Simulation summary

amorphous In-Ga-Zn-O (In:Ga:Zn = 4:2:3), Zn atom (bonded to 5 O; 3.45 Å from the defect) at an O vacancy holding one H (charge -1; as H on metal; the missing O was bonded to 2 In and 1 Ga; nearest metals Ga at 1.7 Å, In at 2.1 Å, Zn at 2.7 Å, In at 3.4 Å and Zn at 3.5 Å) by DFT-r2SCAN (remark: not checked against measurements; a learned potential made the glass; it may ionize in a larger cell; metals trap two of the electrons, and in HSE06 such forms are almost never as stable as charge +1; includes a lasting rearrangement of the glass; without the cell's charged background, about 0.2 eV higher per unit of positive charge; with the core hole its sign may differ) => Zn 1s binding energy shift in the initial-state approximation, relative to the Zn mean in the pristine film -0.57 eV, initial-state Zn 1s core-level binding energy shift relative to the same atom in the defect-free structure -0.49 eV
amorphous InGaZnO4, Zn atom (bonded to 4 O; 2.40 Å from the defect) at interstitial H (charge -1; as a hydroxyl; nearest metals Zn at 2.4 Å, Zn at 2.4 Å, Zn at 2.5 Å, In at 2.7 Å and Ga at 2.8 Å) by DFT-r2SCAN (remark: not checked against measurements; a learned potential made the glass; metals trap two of the electrons, and in HSE06 such forms are almost never as stable as charge +1; includes a lasting rearrangement of the glass; without the cell's charged background, about 0.2 eV higher per unit of positive charge; with the core hole its sign may differ) => Zn 1s binding energy shift in the initial-state approximation, relative to the Zn mean in the pristine film 0.01 eV, initial-state Zn 1s core-level binding energy shift relative to the same atom in the defect-free structure 0.43 eV